* gaseous cyclohexene, C atom (bonded to 2 H and 2 C; C-C 1.50 to 1.53 Å; one of 2 alike), isolated molecule: RPBE ΔSCF on r2SCAN+rVV10 geometries C 1s core ionization energy (vacuum-level reference, calibrated using one measured peak) 290.46 eV, shift in C 1s core ionisation energy relative to carbon attached to 4 H in CH4 gas -0.38 eV